| formula | symmetry | case | method | result |
|---|---|---|---|---|
| Ba2Sr2SnS5 | P1 | P1 order with 56% unlike pairs | PET-OMat-S (machine-learned potential) | Debye temperature Θ$_{D}$ from the average sound velocity 257.1 K |
| rhombohedral ordered Hg$_{0.2}$Zn$_{0.8}$S$_{0.4}$Te$_{0.6}$ | R3m | - | r²SCAN | lattice parameter a 4.179 Å; unit-cell edge length c 51.72 Å; density ρ 5.789 g cm⁻³; mean NN distance 2.488 Å |
| Ca2Si3O8 | C2/m | -1% biaxial strain in the (001) plane | GGA-PBEsol | theoretical E$_{g}$ 4.48 eV |
| orthorhombic GeRuSi | Pnma | - | PET-OMat-S (machine-learned potential) | formation energy -0.26 eV per atom |